As measured, In (I4/mmm) has a mean surface energy of 0.6 J/m². Calculations on a (10-11) slab of rhombohedral indium (No. 166) (8.6 Å thin film) with WC (remark: doubtful: it includes the strain energy of another functional's geometry) yield a surface energy σ of 0.39 J/m².

With SevenNet-l3i5 (machine-learned potential), we obtain for a (001) slab of orthorhombic manganese phosphide (No. 62) (8.8 Å thin film) a surface energy σ of 1.75 J/m².

With LDA, we obtain for the (001) surface of MnP-type NiSi (Pnma) (10.9 Å film) a surface energy σ of 2.21 J/m².

With PBEsol, we obtain for the (010) surface of Ge2SeTe (Cm) (6.1 Å film) a surface energy σ of 0.45 J/m².

Calculations on a (010) slab of orthorhombic FeCoAs2 (No. 31) (5.2 Å thin film) with PBE (remark: doubtful: it includes the strain energy of another functional's geometry) yield a surface energy σ of 1.44 J/m².

With LDA, we obtain for a (11-20) slab of rhombohedral GaBAsSb (No. 160) (5.7 Å thin film) a surface energy σ of 0.96 J/m².

Calculations on a (10-10) slab of hexagonal VMoN2 (No. 194) (12.1 Å thin film) with PBE yield a surface energy σ of 2.48 J/m².

Calculations on a (11-20) slab of trigonal Al2PAs (No. 156) (9.9 Å thin film) with PBE yield a surface energy σ of 0.70 J/m².

Calculations on the (11-20) surface of Mo3CrN4 (P-6m2) (4.2 Å film) with r²SCAN (remark: doubtful) yield a surface energy σ of 2.49 J/m².

With r²SCAN, we obtain for a (110) slab of chalcopyrite cadmium tin phosphide (No. 122) (6.3 Å thin film) a surface energy σ of 0.73 J/m².

Calculations on a (11-20) slab of rhombohedral Li2BiNbO6 (No. 148) (10.5 Å thin film) with BLYP (remark: doubtful: it includes the strain energy of another functional's geometry) yield a surface energy σ of 0.75 J/m².

Calculations on a (001) slab of orthorhombic KO4Cl (7.3 Å thin film) with PBEsol yield a surface energy σ of 0.10 J/m².

Calculations on a (10-10) slab of hexagonal MoGe (No. 191) (10.9 Å thin film) with PBEsol (remark: doubtful: it includes the strain energy of another functional's geometry) yield a surface energy σ of 1.96 J/m².

Calculations on a (11-20) slab of rhombohedral BeZn3S3Se (No. 160) (9.4 Å thin film) with LDA (remark: doubtful: it includes the strain energy of another functional's geometry) yield a surface energy σ of 0.63 J/m².

Calculations on the (010) surface of LaYO3 (P21/m) (5.7 Å film) with PBE yield a surface energy σ of 1.12 J/m².

Experiment gives Bi (phase not stated) a mean surface energy of 0.521 J/m² (512 K, in vacuum or argon). With PBE, we obtain for a (11-20) slab of rhombohedral bismuth (No. 166) (9.2 Å thin film) a surface energy σ of 0.31 J/m².

With PBE, we obtain for a (001) slab of monoclinic TiGeSi (No. 15) (10.9 Å thin film) a surface energy σ of 1.66 J/m².

With r2SCAN+rVV10, we obtain for a (010) slab of orthorhombic Hf2TiC3 (No. 65) (13.5 Å thin film) (remark: doubtful: it includes the strain energy of another functional's geometry) a surface energy σ of 2.11 J/m².

With PBE, we obtain for a (111) slab of cubic barium chloride (8.5 Å thin film) a surface energy σ of 0.17 J/m².

When GaP (zinc-blende, F-43m) is measured, the surface energy is 1.9 J/m² ((110) face). Calculations on a (0001) slab of rhombohedral gallium(III) phosphide (No. 166) (12.6 Å thin film) with PBE (remark: doubtful: it includes the strain energy of another functional's geometry) yield a surface energy σ of 1.51 J/m².

Calculations on a (11-20) slab of trigonal Co2NiSi6 (No. 164) (7.5 Å thin film) with PBEsol yield a surface energy σ of 1.88 J/m².

With MACE-MPA-0 (machine-learned potential), we obtain for a (11-20) slab of rhombohedral cadmium silicon arsenide (No. 160) (6.1 Å thin film) a surface energy σ of 0.23 J/m².

With vdW-DF, we obtain for a (110) slab of rocksalt magnesium selenide (5.8 Å thin film) a surface energy σ of 0.92 J/m².

Calculations on the (010) surface of TiGeO4 (Cmmm) (12.9 Å film) with LDA (remark: doubtful: it includes the strain energy of another functional's geometry) yield a surface energy σ of 1.20 J/m².

With PET-OMat-S (machine-learned potential), we obtain for the (100) surface of costibite CoSbS (Pmn21) (7.2 Å film) a surface energy σ of 0.95 J/m².

In experiments on TiO2 (rutile, P42/mnm), the mean surface energy is 2.2 J/m² (calorimetry). With MACE-MPA-0+D3(BJ) (machine-learned potential), we obtain for the (11-20) surface of TiO2 (P6222) (6.7 Å film) a surface energy σ of 0.66 J/m².

Calculations on the (11-20) surface of CuPt-ordered InGaAs2 (R3m) (4.2 Å film) with PBEsol+D3 (remark: doubtful: it includes the strain energy of another functional's geometry) yield a surface energy σ of 0.61 J/m².

Calculations on a (11-20) slab of rhombohedral AlBAs2 (No. 160) (13.0 Å thin film) with PBE yield a surface energy σ of 0.46 J/m².

With LDA, we obtain for a (010) slab of orthorhombic PtNiSi2 (No. 26) (5.9 Å thin film) (remark: doubtful: it includes the strain energy of another functional's geometry) a surface energy σ of 2.39 J/m².

Calculations on a (11-20) slab of rhombohedral Li2TaNbO6 (No. 148) (5.2 Å thin film) with MACE-MPA-0 (machine-learned potential) yield a surface energy σ of 0.78 J/m².

With revTPSS, we obtain for the (110) surface of zinc-blende InSb (F-43m) (11.6 Å film) (remark: doubtful: it includes the strain energy of another functional's geometry) a surface energy σ of 0.38 J/m².

Calculations on a (110) slab of tetragonal AlInN2 (No. 123) (6.6 Å thin film) with MACE-MPA-0 (machine-learned potential) yield a surface energy σ of 0.49 J/m².